Computed values

TlB2F7 (space group R-3m, No. 166) was studied in r²SCAN0, where its average volume per atom equals 15.3 A^3/atom.

PbSnSe2 (space group R-3m) was studied in r²SCAN, where its average volume per atom equals 28.4 A^3/atom.

Within GGA-PBE, BeCO3 (space group P3121, No. 152) is found to have an enthalpy of formation of -1.88 eV per atom. Measurements on BeCO3 (phase not stated) find a formation enthalpy of -245 kcal/mol (298.15 K).

LiN3 (space group R-3m, No. 166) was studied in HSE, where its theoretical energy band gap equals 4.98 eV.